DFT results

Nb2Ru3Ir3 (space group Pmmm) was studied in DFT (r2SCAN), where its absorption cross section per unit volume of a small sphere in water from 400 to 700 nm equals 6.2 μm²/μm³ and its absorption cross section per unit volume of a small sphere in water from 700 to 1350 nm equals 4.1 μm²/μm³. Within DFT (r2SCAN), Sc2MgPd4In (space group P4/mmm) is found to have an absorption cross section per unit volume of a small sphere in water from 400 to 700 nm of 27 μm²/μm³ and an absorption cross section per unit volume of a small sphere in water from 700 to 1350 nm of 5.7 μm²/μm³. Zr2Cu5Al (space group Pbam) was studied in DFT (r2SCAN), where its absorption cross section per unit volume of a small sphere in water from 400 to 700 nm equals 16 μm²/μm³ and its absorption cross section per unit volume of a small sphere in water from 700 to 1350 nm equals 5.1 μm²/μm³. MgPd6Pt5 (space group Cmmm) was studied in DFT (r2SCAN), where its absorption cross section per unit volume of a small sphere in water from 400 to 700 nm equals 14 μm²/μm³ and its absorption cross section per unit volume of a small sphere in water from 700 to 1350 nm equals 2.5 μm²/μm³. BaYPt (space group P4/nmm) was studied in DFT (r2SCAN), where its absorption cross section per unit volume of a small sphere in water from 400 to 700 nm equals 24 μm²/μm³ and its absorption cross section per unit volume of a small sphere in water from 700 to 1350 nm equals 6.8 μm²/μm³. Within DFT (r2SCAN), Y4AuS2 (space group Cmcm) is found to have an absorption cross section per unit volume of a small sphere in water from 400 to 700 nm of 27 μm²/μm³ and an absorption cross section per unit volume of a small sphere in water from 700 to 1350 nm of 7.9 μm²/μm³. Ti5Ta2Rh (space group Fmm2) was studied in DFT (r2SCAN), where its absorption cross section per unit volume of a small sphere in water from 400 to 700 nm equals 14 μm²/μm³ and its absorption cross section per unit volume of a small sphere in water from 700 to 1350 nm equals 4.1 μm²/μm³. Within DFT (r2SCAN), ZrRh4Zn2Si (space group P4/mmm) is found to have an absorption cross section per unit volume of a small sphere in water from 400 to 700 nm of 11 μm²/μm³ and an absorption cross section per unit volume of a small sphere in water from 700 to 1350 nm of 4.3 μm²/μm³. Within DFT (r2SCAN), SrPtAl3 (space group Pnma) is found to have an absorption cross section per unit volume of a small sphere in water from 400 to 700 nm of 17 μm²/μm³ and an absorption cross section per unit volume of a small sphere in water from 700 to 1350 nm of 6.6 μm²/μm³. Within DFT (r2SCAN), Ag8Zn (space group I4/mmm) is found to have an absorption cross section per unit volume of a small sphere in water from 400 to 700 nm of 51 μm²/μm³ and an absorption cross section per unit volume of a small sphere in water from 700 to 1350 nm of 0.53 μm²/μm³. BaSrNi2P2 (space group P-3m1) was studied in DFT (r2SCAN), where its absorption cross section per unit volume of a small sphere in water from 400 to 700 nm equals 31 μm²/μm³ and its absorption cross section per unit volume of a small sphere in water from 700 to 1350 nm equals 7.5 μm²/μm³. Within DFT (r2SCAN), RhPt7 (space group Fm-3m) is found to have an absorption cross section per unit volume of a small sphere in water from 400 to 700 nm of 10 μm²/μm³ and an absorption cross section per unit volume of a small sphere in water from 700 to 1350 nm of 1.9 μm²/μm³. ordered Ag3In0.2Al0.8 (space group P4/mmm) was studied in DFT (r2SCAN), where its absorption cross section per unit volume of a small sphere in water from 400 to 700 nm equals 23 μm²/μm³ and its absorption cross section per unit volume of a small sphere in water from 700 to 1350 nm equals 2.4 μm²/μm³. Within DFT (r2SCAN), PtSn5 (space group I4/mcm) is found to have an absorption cross section per unit volume of a small sphere in water from 400 to 700 nm of 9.9 μm²/μm³ and an absorption cross section per unit volume of a small sphere in water from 700 to 1350 nm of 2.7 μm²/μm³. Within DFT (r2SCAN), SrRuSn3 (space group I4mm) is found to have an absorption cross section per unit volume of a small sphere in water from 400 to 700 nm of 19 μm²/μm³ and an absorption cross section per unit volume of a small sphere in water from 700 to 1350 nm of 5.5 μm²/μm³. Within DFT (r2SCAN), Y3HfAl8 (space group R3m) is found to have an absorption cross section per unit volume of a small sphere in water from 400 to 700 nm of 12 μm²/μm³ and an absorption cross section per unit volume of a small sphere in water from 700 to 1350 nm of 3.4 μm²/μm³. Mg3IrPd2In3 (space group P-62m) was studied in DFT (r2SCAN), where its absorption cross section per unit volume of a small sphere in water from 400 to 700 nm equals 22 μm²/μm³ and its absorption cross section per unit volume of a small sphere in water from 700 to 1350 nm equals 4.3 μm²/μm³. LuNi2 Laves phase (space group Fd-3m) was studied in DFT (r2SCAN), where its absorption cross section per unit volume of a small sphere in water from 400 to 700 nm equals 15 μm²/μm³ and its absorption cross section per unit volume of a small sphere in water from 700 to 1350 nm equals 4.2 μm²/μm³. Er2Ni2In (space group Cmmm) was studied in DFT (r2SCAN), where its absorption cross section per unit volume of a small sphere in water from 400 to 700 nm equals 19 μm²/μm³ and its absorption cross section per unit volume of a small sphere in water from 700 to 1350 nm equals 5.9 μm²/μm³. Within r2SCAN+rVV10, YbGa2Se4 (space group Cccm) is found to have an absorption cross section per unit volume of a small sphere in water from 400 to 700 nm of 1.6 μm²/μm³ and an absorption cross section per unit volume of a small sphere in water from 700 to 1350 nm of 1.8 μm²/μm³. Within DFT (r2SCAN), Pd6Te (space group R-3m) is found to have an absorption cross section per unit volume of a small sphere in water from 400 to 700 nm of 19 μm²/μm³ and an absorption cross section per unit volume of a small sphere in water from 700 to 1350 nm of 4.8 μm²/μm³. Within DFT (r2SCAN), AgZn8Ga5 (space group I-4) is found to have an absorption cross section per unit volume of a small sphere in water from 400 to 700 nm of 6.9 μm²/μm³ and an absorption cross section per unit volume of a small sphere in water from 700 to 1350 nm of 1.9 μm²/μm³. Within DFT (r2SCAN), Nb3VSn2C2 (space group P3m1) is found to have an absorption cross section per unit volume of a small sphere in water from 400 to 700 nm of 15 μm²/μm³ and an absorption cross section per unit volume of a small sphere in water from 700 to 1350 nm of 5.6 μm²/μm³. Within DFT (r2SCAN), La2MgAu4Si3 (space group P-4m2) is found to have an absorption cross section per unit volume of a small sphere in water from 400 to 700 nm of 16 μm²/μm³ and an absorption cross section per unit volume of a small sphere in water from 700 to 1350 nm of 7.7 μm²/μm³.